First-principles data

DFT (LDA) run on sodium lithium actinium phosphide NaLi2AcP2 (P-3m1) finished: E_f = -0.95 eV/atom
MS-B86bl run on calcium platinum phosphide CaPtP (P63/mmc) finished: E_f = -1.09 eV/atom
r²SCAN+D3(BJ)-ATM run on Rb3ScAl2Sb3H3 (R3) finished: E_f = -0.50 eV/atom
hybrid DFT (HSE06) run on intermetallic IrCuAl2 (Cmme) (remark: doubtful: it includes the strain energy of another functional's geometry) finished: E_f = -0.80 eV/atom
hybrid DFT (HSE06) run on ordered Mg0.25Hg0.75S0.75Te0.25 (Pmn21) finished: E_f = -0.53 eV/atom
DFT (PBEsol) run on ordered Hf0.25Ti0.75O2 (P2/m) finished: E_f = -3.19 eV/atom
DFT (PBEsol) run on AgSbO3 (C2/m) finished: E_f = -1.01 eV/atom
DFT (r2SCAN) run on strontium nickel oxide SrNiO3 (P63mc) finished: E_f = -1.94 eV/atom
DFT (r2SCAN) run on AlGa5N3P3 (Cm) (remark: doubtful: it includes the strain energy of another functional's geometry) finished: E_f = -0.36 eV/atom
MACE-MPA-0 (machine-learned potential) run on tantalum titanium silicide TaTi3Si8 (C222) finished: E_f = -0.53 eV/atom
DFT (PBEsol) run on intermetallic ZrAgGa2 (P4/mmm) finished: E_f = -0.45 eV/atom
mBEEF run on mercury indium telluride HgIn2Te4 (P-42m) finished: E_f = -0.38 eV/atom